Within DFT-PBE, the (112̄0) facet of TaHfN₂ (P6̄m2) (d_slab = 4.6 Å) is found to have a γ_surf of 2.3 J/m2.
The (110) facet of B2 RuHf (d_slab = 6.8 Å) was studied in PET-OMat-S (machine-learned potential), where its γ_surf equals 2.2 J/m2.
The (001) surface of BaCeO3 (Pnma) (9.3 Å film) was studied in DFT-PBEsol, where its γ_surf equals 0.9 J/m2.
The (100) facet of ZnMgO₂ (Pmn2₁) (d_slab = 8.3 Å) was studied in PBE+D3(BJ) (remark: doubtful: it includes the strain energy of another functional's geometry), where its γ_surf equals 1.6 J/m2.
Within PET-OMAD-S (machine-learned potential), the (010) surface of BiSb3S2Te4 (Cm) (4.2 Å film) is found to have a γ_surf of 0.2 J/m2.
Within DFT-r2SCAN, the (010) surface of InGaN2 (Cm) (5.1 Å film) (remark: doubtful: it includes the strain energy of another functional's geometry) is found to have a γ_surf of 1.6 J/m2.
The (110) surface of L10 PtNi (P4/mmm) (9.5 Å film) was studied in DFT-PBE (remark: doubtful: it includes the strain energy of another functional's geometry), where its γ_surf equals 2.3 J/m2.
The (010) facet of Ta₂CSe (Imm2) (d_slab = 4.8 Å) was studied in DFT-r2SCAN (remark: doubtful: it includes the strain energy of another functional's geometry), where its γ_surf equals 2.2 J/m2.
Within PET-OMat-S (machine-learned potential), the (001) surface of Ti2Ag (I4/mmm) (5.9 Å film) is found to have a γ_surf of 2.5 J/m2.
The (100) surface of SrNi2Ge2 (I4/mmm) (4.1 Å film) was studied in DFT-PBEsol, where its γ_surf equals 1.1 J/m2.
The (001) facet of B1 potassium fluoride (d_slab = 10.8 Å) was studied in DFT-PBEsol, where its γ_surf equals 0.2 J/m2.
Within SevenNet-0 (machine-learned potential), the (110) facet of cubic aluminium nitride (F4̄3m) (d_slab = 9.3 Å) is found to have a γ_surf of 2.2 J/m2.
Within DFT-PBE, the (100) facet of GaInAs₂ (C2) (d_slab = 8.4 Å) is found to have a γ_surf of 0.5 J/m2.
The (112̄0) facet of TaGe₂Sb (R3m) (d_slab = 3.7 Å) was studied in DFT-PBE (remark: doubtful: it includes the strain energy of another functional's geometry), where its γ_surf equals 0.7 J/m2.
Within DFT-PBE, the (112̄0) facet of GeSiCSn (P3m1) (d_slab = 5.6 Å) (remark: doubtful: it includes the strain energy of another functional's geometry) is found to have a γ_surf of 1.0 J/m2.
Within DFT-PBEsol, the (111) facet of fcc palladium (d_slab = 4.5 Å) is found to have a γ_surf of 1.7 J/m2. In the lab, Pd (fcc, Fm-3m) shows a mean surface energy of 2.1 J/m².